{"formula": "trigonal Sc-Ru-Sn compound Sc2Ru3Sn", "sg": "P-3m1", "case": "point defect Ag_Ru (next to 6 Sc and 2 Sn), substitution level 1/18", "xc": "DFT-r2SCAN", "lattice constant a [Å]": 4.562, "lattice constant c [Å]": 5.451, "mean distance from the doped site to its 8 nearest neighbours [Å]": 2.858, "change in volume per atom [%]": 0.864}
{"formula": "trigonal InGa7Se5S3", "sg": "P3m1", "xc": "r²SCAN+D3(BJ)", "lattice constant a [Å]": 3.725, "lattice constant c [Å]": 31.92}
{"formula": "orthorhombic strontium zinc silicide Sr4Zn3Si", "sg": "Pmm2", "xc": "DFT-r2SCAN", "lattice constant a [Å]": 4.420, "lattice constant b [Å]": 4.672, "lattice constant c [Å]": 11.86}
{"formula": "rhombohedral RbAlSbH", "sg": "R3m", "xc": "DFT-HSE06", "lattice constant a [Å]": 4.394, "lattice constant c [Å]": 19.84, "density [g/cm³]": 3.533, "mean distance to the nearest neighbour [Å]": 2.215, "shortest distance between two atoms [Å]": 1.658}
{"formula": "triclinic Ge2Bi2Te5", "sg": "P1", "xc": "DFT-PBEsol", "lattice constant a [Å]": 7.450, "lattice constant b [Å]": 7.460, "lattice constant c [Å]": 11.31}
{"formula": "Ge-III", "xc": "DFT-r2SCAN", "lattice constant a [Å]": 5.948, "lattice constant c [Å]": 7.101, "measured": "a = 5.93, c = 6.98 Å (γ, tP12, metastable, decompressed from β-Ge)"}
{"formula": "triclinic lead tin sulfide Pb5Sn2S7", "sg": "P-1", "xc": "DFT-PBEsol", "lattice constant a [Å]": 5.876, "lattice constant b [Å]": 7.169, "lattice constant c [Å]": 9.246, "density [g/cm³]": 7.072, "mean distance to the nearest neighbour [Å]": 2.890, "shortest distance between two atoms [Å]": 2.851}
{"formula": "tetragonal magnesium rhodium nickel nitride MgRh2NiN", "sg": "P4/mmm", "case": "point defect Ga_Ni, substitution level 1/6", "xc": "DFT-PBEsol", "lattice constant a [Å]": 3.956, "lattice constant c [Å]": 3.957, "mean distance from the doped site to its 2 nearest neighbours [Å]": 2.518, "change in volume per atom [%]": 1.835}
{"formula": "tetragonal Mo-Pt-In compound MoPt12In3", "sg": "P4/mmm", "xc": "DFT-r2SCAN", "lattice constant a [Å]": 3.991, "lattice constant c [Å]": 16.01}
{"formula": "Zr3GeN2", "sg": "P63/mmc", "case": "Nb substituting for Zr (3-fold site), 1 in 18", "xc": "DFT-r2SCAN", "lattice constant a [Å]": 3.227, "lattice constant c [Å]": 19.16, "mean distance from the doped site to its 3 nearest neighbours [Å]": 2.265, "change in volume per atom [%]": -0.732}
{"formula": "Sc2AlN", "sg": "P63/mmc", "case": "In substituting for Al, 1 in 8", "xc": "DFT-r2SCAN", "lattice constant a [Å]": 3.213, "lattice constant c [Å]": 14.53, "mean distance from the doped site to its 12 nearest neighbours [Å]": 3.140, "change in volume per atom [%]": 0.776}
{"formula": "AgCuAl2S4", "sg": "I-42m", "xc": "DFT-r2SCAN", "lattice constant a [Å]": 5.307, "lattice constant c [Å]": 11.19, "density [g/cm³]": 3.726, "mean distance to the nearest neighbour [Å]": 2.312, "shortest distance between two atoms [Å]": 2.279}
{"formula": "H4CdCN2OCl2", "sg": "P-1", "case": "Br substituting for Cl (2-fold site), 1 in 8", "xc": "r²SCAN+D3(BJ)", "lattice constant a [Å]": 3.771, "lattice constant b [Å]": 8.092, "lattice constant c [Å]": 9.806, "mean distance from the doped site to its nearest neighbour [Å]": 2.427, "change in volume per atom [%]": 1.550}
{"formula": "delafossite CuAlO2", "sg": "R-3m", "case": "P substituting for O, 1 in 14", "xc": "DFT-r2SCAN", "lattice constant a [Å]": 2.889, "lattice constant c [Å]": 17.39, "mean distance from the doped site to its 4 nearest neighbours [Å]": 2.236, "change in volume per atom [%]": 5.866}
{"formula": "alpha-SnS", "sg": "Pnma", "case": "point defect Nb_Sn, substitution level 1/16", "xc": "DFT-HSE06", "lattice constant a [Å]": 11.54, "lattice constant b [Å]": 3.972, "lattice constant c [Å]": 4.367, "mean distance from the doped site to its 3 nearest neighbours [Å]": 2.556, "change in volume per atom [%]": -1.321}
{"formula": "monoclinic PbSnSSe", "sg": "P2_1/m", "case": "point defect Br_Se, substitution level 1/8", "xc": "DFT-r2SCAN", "remark": "doubtful: the cells may differ in a second way, such as a distortion that only some of them made, so their differences needn't come from the stated change", "lattice constant a [Å]": 7.516, "lattice constant b [Å]": 4.257, "lattice constant c [Å]": 7.318, "mean distance from the doped site to its 6 nearest neighbours [Å]": 3.217, "change in volume per atom [%]": 0.011}
{"formula": "Cs3GaF6", "sg": "R-3", "case": "Cl substituting for F, 1 in 24", "xc": "DFT-HSE06", "lattice constant a [Å]": 7.042, "lattice constant c [Å]": 16.25, "mean distance from the doped site to its nearest neighbour [Å]": 2.455, "change in volume per atom [%]": 3.980}
{"formula": "tetragonal barium copper germanide BaCuGe3", "sg": "I4mm", "case": "point defect Sr_Ba, substitution level 1/5", "xc": "DFT-r2SCAN", "lattice constant a [Å]": 4.533, "lattice constant c [Å]": 10.19, "mean distance from the doped site to its 18 nearest neighbours [Å]": 3.453, "change in volume per atom [%]": -1.129}
{"formula": "hexagonal Sc-Al compound ScAl2", "sg": "P6_3/mmc", "case": "point defect Ta_Sc, substitution level 1/12", "xc": "DFT-r2SCAN", "lattice constant a [Å]": 5.301, "lattice constant c [Å]": 8.731, "mean distance from the doped site to its 16 nearest neighbours [Å]": 3.111, "change in volume per atom [%]": -1.448}
{"formula": "Y2Sc6O", "sg": "Fm-3m", "xc": "DFT-r2SCAN", "lattice constant a [Å]": 9.478}
{"formula": "Sc3Ru2Co", "sg": "C2/m", "case": "Fe substituting for Ru, 1 in 8", "xc": "DFT-r2SCAN", "remark": "doubtful: the cells may be in different spin or electronic states, so their differences needn't come from the stated change", "lattice constant a [Å]": 4.507, "lattice constant b [Å]": 13.49, "lattice constant c [Å]": 3.192, "mean distance from the doped site to its 8 nearest neighbours [Å]": 2.839, "change in volume per atom [%]": 1.979}
{"formula": "purple gold (AuAl2)", "case": "point defect Mo_Au, dopant: Mo, 6.25%", "xc": "DFT-r2SCAN", "lattice constant a [Å]": 6.016, "mean distance from the doped site to its 8 nearest neighbours [Å]": 2.577, "change in volume per atom [%]": 0.560}
{"formula": "monoclinic calcium manganese aluminum oxide Ca2MnAlO5", "sg": "Cm", "xc": "DFT-r2SCAN", "lattice constant a [Å]": 7.671, "lattice constant b [Å]": 14.59, "lattice constant c [Å]": 5.286}
{"formula": "triclinic HFeO2", "sg": "P1", "xc": "r²SCAN+rVV10", "lattice constant a [Å]": 3.080, "lattice constant b [Å]": 3.815, "lattice constant c [Å]": 6.383}